Calculated properties

| Formula | System | Functional | Remark | Initial-state O 1s binding-energy shift (relative to its element's mean in the defect-free film) [eV] | Initial-state O 1s binding-energy shift (relative to the same atom without the defect) [eV] |
|---|---|---|---|---|---|
| amorphous-phase InGaZnO$_4$ | O atom (bonded to 2 In and 1 Ga; 3.07 Å from the defect) at an O vacancy (charge +2; the missing O was bonded to 1 In, 2 Ga and 1 Zn; nearest metals Ga at 2.2 Å, Ga at 2.2 Å, In at 2.3 Å, Zn at 2.7 Å and In at 3.3 Å) | r2SCAN | not checked against measurements; a learned potential made the glass; without the cell's charged background, about 0.2 eV higher per unit of positive charge; with the core hole its sign may differ | -0.25 | 0.40 |